Calculated properties

Crystal; Space group; Functional; Remark; Energy of mixing from Pt and Rh in the Fm-3m structure [meV/atom]
RhPt; P4/mmm; DFT-PBEsol; doubtful; -14.96